Simulation summary

revPBE run on HfWO4 (P4/mmm, No. 123), uniaxial strain ε = -0.75% along [001] finished: DOS within ~0.2 eV of EF = 0.640 states/eV per atom
DFT (PBE) run on Pd4Al3Si (R3, No. 146), at the lattice parameters of Pd4Ga3Si finished: DOS within ~0.2 eV of EF = 0.210 states/eV per atom
DFT (PBE) run on Ga2AsN (R3m, No. 160) finished: DOS within ~0.2 eV of EF = 0.144 states/eV per atom, intraband plasma energy for polarisation parallel to the c axis = 1.537 eV, ρ × λ (directional average) = 48.33 10⁻¹⁶ Ω m², product of resistivity and electron mean free path in the ab plane = 37.90 10⁻¹⁶ Ω m², out-of-plane (c-axis) ρλ product = 107.4 10⁻¹⁶ Ω m²
RPBE run on SbPbS2 (P63/mmc, No. 194) finished: DOS within ~0.2 eV of EF = 0.313 states/eV per atom
WC run on C15 ThRu2, under biaxial strain of -1% in the (001) plane (remark: doubtful: the average over energy may be far from the value at the Fermi level itself, and can even change the other way) finished: DOS within ~0.2 eV of EF = 1.218 states/eV per atom
r2SCAN meta-GGA run on AuBiTe2 (R3m, No. 160) finished: DOS within ~0.2 eV of EF = 0.549 states/eV per atom, average electron speed at the Fermi level = 6.791 10⁵ m/s
DFT (PBE) run on IrCoNiSi6 (I4mm, No. 107) finished: DOS within ~0.2 eV of EF = 0.279 states/eV per atom
DFT (PBEsol) run on V2N (P-31m, No. 162), at the lattice parameters of Ta2N finished: DOS within ~0.2 eV of EF = 0.912 states/eV per atom
MS2 run on Ba2PbSnO6 (P4/mmm, No. 123) (remark: doubtful) finished: DOS within ~0.2 eV of EF = 0.197 states/eV per atom
r2SCAN meta-GGA run on Zr2V2WRe (C2/m, No. 12), applied [010]–[100] shear of +3% finished: DOS within ~0.2 eV of EF = 0.746 states/eV per atom
AM05 run on Ta3NbWMo3 (Cmm2, No. 35), +1% biaxial strain in (001), no Poisson relaxation finished: DOS within ~0.2 eV of EF = 0.685 states/eV per atom, strain-induced change in total energy = 5.214 meV per atom, average in-plane stress (tensile positive) = 5.181 GPa
DFT (PBE) run on ordered Hf0.25Zr0.75C (C2/m, No. 12), under biaxial strain of -1.5% in the (010) plane finished: DOS within ~0.2 eV of EF = 0.145 states/eV per atom, strain-induced change in total energy = 9.532 meV per atom, average in-plane stress (tensile positive) = -7.920 GPa